- cadmium indate (space group I41/amd, #141), Se_Cd defect, 1 in every 4 substituted: HSE06 hybrid DFT theoretical widest DOS gap near the Fermi level EF 1.091 eV, theoretical E_LUMO − E_HOMO 1.020 eV
- B4N3P (space group Amm2, #38), Se_P defect, 1 in every 8 substituted: r2SCAN meta-GGA theoretical widest DOS gap near the Fermi level EF 0.709 eV, theoretical E_LUMO − E_HOMO 0.000 eV
- ordered Mg1.5Zn0.5SnO3 (space group Pm, #6), v_Sn⁰ defect (site 1 of 2), simulation box of 24 atoms: HSE06+D3(BJ) theoretical widest DOS gap near the Fermi level EF 1.427 eV, theoretical E_LUMO − E_HOMO 1.421 eV
- BaTa6O16 (space group Amm2, #38), P_O defect (site 4 of 10), 1 in every 32 substituted: r2SCAN+D3(BJ) theoretical widest DOS gap near the Fermi level EF 1.286 eV, theoretical E_LUMO − E_HOMO 1.286 eV
- SnSi3 (space group Pmmn): rVV10 theoretical widest DOS gap near the Fermi level EF 0.357 eV, theoretical E_LUMO − E_HOMO 0.357 eV
- YBiO4 (space group P2/c, #13), S_O defect (next to 1 Bi and 2 Y), 1 in every 16 substituted: HSE06 hybrid DFT (remark: doubtful: the cells may differ in a second way, such as a distortion that only some of them made, so their differences needn't come from the stated change) theoretical widest DOS gap near the Fermi level EF 2.522 eV, theoretical E_LUMO − E_HOMO 1.629 eV
- Cd2Zn4S3Se3 (space group Pmm2), Te substituting for Se (site 2 of 3), 1 in 6: r2SCAN+D3(BJ) theoretical widest DOS gap near the Fermi level EF 1.500 eV, theoretical E_LUMO − E_HOMO 1.500 eV
- diindium pentatelluride (space group P1, #1), C_In defect (site 2 of 2), 1 in every 8 substituted: HSE06+D3(BJ) theoretical widest DOS gap near the Fermi level EF 0.396 eV, theoretical E_LUMO − E_HOMO 0.000 eV
- magnesium orthosilicate (space group Cmc21, #36), H_O defect (site 1 of 4), 1 in every 24 substituted: LMBJ theoretical widest DOS gap near the Fermi level EF 3.829 eV, theoretical E_LUMO − E_HOMO 2.888 eV; vs expt.: undoped Mg2SiO4 (forsterite, olivine, Pnma): band gap = 8.8 eV (approximate)
- ZnIn2VO6 (space group P1, #1): r2SCAN meta-GGA theoretical widest DOS gap near the Fermi level EF 1.282 eV, theoretical E_LUMO − E_HOMO 0.755 eV
- B-type scandium oxide, substitutional vanadium impurity at the Sc site (site 3 of 3), 1 in every 12 substituted: AK13 theoretical widest DOS gap near the Fermi level EF 1.661 eV, theoretical E_LUMO − E_HOMO 1.109 eV; vs expt.: undoped Sc2O3 (Ia-3): band gap = 5.7 eV
- La2Te3MoO12 (space group Pnma, #62), Bi_Te defect (6-fold site), 1 in every 12 substituted: HSE06 hybrid DFT theoretical widest DOS gap near the Fermi level EF 3.175 eV, theoretical E_LUMO − E_HOMO 1.452 eV, total spin magnetic moment of the cell 1 μ_B, largest single-site spin moment (m_max) 0.360 μ_B